{"formula": "V₄W", "sg": "P-1", "xc": "DFT-PBEsol", "N(E) within ~0.4 eV of EF [states/eV per atom]": 1.350, "ω_max(Γ) of the simulation cell [cm-1]": 266.2}
{"formula": "ClCs₃O₄S", "sg": "P-43m", "xc": "vdW-DF2", "bulk modulus B [GPa]": 27}